{"formula": "BeKAs", "sg": "P-6m2", "xc": "vdW-DF2", "elastic constant C13 [GPa]": 6.94, "elastic constant C33 [GPa]": 62.19, "elastic constant C44 [GPa]": 15.98, "Poisson's ratio (Hill average)": 0.199, "longitudinal speed of sound in a polycrystal [km/s]": 5.152, "transverse speed of sound in a polycrystal [km/s]": 3.157}
{"formula": "rhombohedral BiAlO3", "sg": "R3c", "experiment": "static permittivity = 94.2 (rhombohedral, ceramic, 298 K)", "xc": "DFT (r2SCAN)", "static dielectric constant": 47}
{"formula": "Hf3TaC4", "sg": "Pm-3m", "xc": "r2SCAN-L", "formation energy [eV per atom]": -1.0}
{"formula": "Mo2LaCsO8", "sg": "P-3m1", "xc": "DFT (PBEsol)", "static dielectric constant": 8}
{"formula": "InRb2CsBr2Cl2", "sg": "P2/m", "xc": "SCAN+rVV10", "remark": "doubtful", "hole mass (harmonic mean over directions) [m_e]": 2.017}
{"formula": "MoFr2OI5", "sg": "I4mm", "case": "-4.5% uniaxial strain parallel to [110]", "xc": "r2SCANh", "remark": "not the ground state", "theoretical band gap [eV]": 1.6}
{"formula": "BaSrZn2SiAl", "sg": "P3m1", "xc": "PET-MAD-S 1.6 (machine-learned potential)", "shear modulus (Hill average) [GPa]": 23.93, "Young's modulus (Hill average) [GPa]": 60.51, "elastic constant C11 [GPa]": 80.05, "elastic constant C12 [GPa]": 31.94, "elastic constant C13 [GPa]": 29.21, "elastic constant C33 [GPa]": 53.06}
{"formula": "MgRbAsCl6", "sg": "P312", "xc": "hybrid DFT (HSE06)", "formation energy [eV per atom]": -1.4}